YAl (space group Pm-3m, cubic), (110) surface, film thickness 7.6 Å by HSE06 => density of states within about 0.2 eV of the Fermi energy 0.621 states/eV per atom
UIrSi3 (space group I4mm, tetragonal), (100) surface, film thickness 4.1 Å by r2SCAN => density of states within about 0.2 eV of the Fermi energy 0.552 states/eV per atom, spin polarisation near the Fermi level 21.05 %, largest single-site spin moment (m_max) 2.394 Bohr magnetons
Hf4ZrCo5 (space group P4/mmm), (110) surface, 8.8 Å film by r²SCAN+rVV10 => density of states within about 0.2 eV of the Fermi energy 0.630 states/eV per atom, spin polarisation near the Fermi level 4.92 %, largest single-site spin moment (m_max) 1.405 Bohr magnetons
Ti2PtAgAl2 (space group P-6m2, hexagonal) by LDA => density of states within about 0.2 eV of the Fermi energy 0.846 states/eV per atom
CoNiGe (space group P-62m, hexagonal) by r2SCAN => density of states within about 0.2 eV of the Fermi energy 0.880 states/eV per atom
V2Ir3Zn (space group P4/mmm), (110) surface, 7.9 Å film by HSEsol => density of states within about 0.2 eV of the Fermi energy 0.707 states/eV per atom
YHfN2 (space group R-3m, rhombohedral) by MVS => density of states within about 0.2 eV of the Fermi energy 0.207 states/eV per atom, mean magnitude of the group velocity on the Fermi surface 9.357 10⁵ m/s
Ni4Si (space group I4/m, tetragonal), (110) surface, film thickness 11.5 Å by PBEsol (remark: doubtful: the average over energy may be far from the value at the Fermi level itself, and can even change the other way) => density of states within about 0.2 eV of the Fermi energy 1.339 states/eV per atom
Ca2PdAu (space group P21/m, monoclinic), (010) surface, film thickness 4.5 Å by PBEsol (remark: doubtful) => density of states within about 0.2 eV of the Fermi energy 0.543 states/eV per atom
Nb8Ge (space group Fmmm, orthorhombic), (010) surface, film thickness 9.7 Å by r²SCAN+rVV10 => density of states within about 0.2 eV of the Fermi energy 0.983 states/eV per atom
Nb2Si (space group I4/mcm), (101) surface, 9.8 Å film by HSE06 => density of states within about 0.2 eV of the Fermi energy 0.586 states/eV per atom
TiMo2Al2 (space group P4/mbm, tetragonal), (100) surface, film thickness 6.7 Å by r2SCAN => density of states within about 0.2 eV of the Fermi energy 0.762 states/eV per atom